Computed values

r²SCAN+rVV10 run on TaCO₄ [C2/m] finished: volume per atom = 11 Å3/atom
r2SCAN run on TaSn [I41/amd] finished: net magnetization = 0.0 μB per atom